According to r2SCAN, a Ga vacancy with added 3 H near the interface of SiO2 on the polar faces of GaN (3.3 Å from the SiO2/Ga-face GaN(0001) interface (interface 1), on the GaN side) (remark: one site in one model; one charge is only metastable; the same calculation in HSE06 missed its lab check) has a transition level above valence band of GaN (+1/0) of -0.13 eV.
According to HSE06, an O vacancy with 2 N in place of 2 O beside it near the interface of Al2O3 on GaN(0001) (0.8 Å into the amorphous Al2O3 from interface 1, the Ga face, (0001), of GaN against Al2O3) (remark: one site in one model; involves a charge at which two N have bonded as N2 or its anion; the defect moves or rebonds away from this site; includes a wider rearrangement of the stack; this method missed its lab check) has a transition level above valence band of GaN (+4/+3) of 1.06 eV and a transition level above valence band of GaN (+3/0) of 1.22 eV.
According to HISS, an interface-adjacent H interstitial in the Si3N4/GaN(1-100) heterostructure (0.8 Å inside a-Si3N4 from interface 2, coordinated by 1 N (q = +1) or by 1 Ga and 1 Si (q = -1)) (remark: one site in one model; one charge is only metastable; the same calculation in HSE06 missed its lab check) has a transition level above valence band of GaN (+1/0) of 5.45 eV.
According to HSE06, a near-interface V_Ga at HfO2/GaN(0001) (GaN side of interface 1, the Ga-face (0001) of GaN facing HfO2, 6.1 Å in, 4 N neighbours) (remark: one site in one model; a metastable level; not converged with the cell's size; this method missed its lab check) has a transition level above valence band of GaN (-2/-3) of 1.71 eV, a transition level below conduction band of GaN (-2/-3) of 1.50 eV, a transition level above valence band of amorphous HfO2 (-2/-3) of 2.83 eV and a transition level below conduction band of amorphous HfO2 (-2/-3) of 2.73 eV.
At the TASK level, Si on Ga's site with added H near the interface of Al2SiO5 on GaN(0001) (3.5 Å from the Al2SiO5/Ga-face GaN(0001) interface (interface 1), on the GaN side) (remark: one site in one model; one charge is only metastable; the passivant doesn't stay bonded at the defect; the same calculation in HSE06 missed its lab check) shows a transition level above valence band of GaN (+2/+1) of 3.21 eV.
According to r2SCAN, O on N's site with added H near the interface of pseudomorphic Al0.25Ga0.75N on GaN(0001) (3.4 Å into the Al0.25Ga0.75N from interface 1, the Ga face, (0001), of GaN against Al0.25Ga0.75N) (remark: one site in one model; one charge is only metastable; its depth differs with its charge; the same calculation in HSE06 missed its lab check) has a transition level above valence band of GaN (+2/+1) of 2.72 eV.